When Nd2Ir (Pnma, no. 62) is calculated with r2SCAN meta-GGA, the average volume per atom is 26.7 Å³/atom.
When InGaO2 (R32, no. 155) is calculated with HSE06 hybrid DFT, the computed minimum direct band gap is 1.59 eV and the computed E_gap with SO coupling is 1.39 eV.
We ran r2SCAN meta-GGA on Zr2ZnIn3 (Cmmm, no. 65) and found that its mass per unit volume is 7.87 g cm⁻³, its energy above the convex hull of competing phases is 3 meV atom⁻¹, its cohesive energy is 3.74 eV per atom and its density of states at the Fermi level is 0.41 per eV per atom.
We ran r²SCAN+rVV10 on the (100) surface of LiAlGeTe4 (I-4) and found that its surface energy is 0.47 J/m².